* Ge in Si(001) at −1% strain under Cl at Δμ = −0.03 eV: VASP (PBE) surface energy per unit area 0.359 J/m², average of the surface stress 0.199 N/m, separation from the nearest phase boundary 0.82 eV, segregation energy (E_segr) -0.0507 eV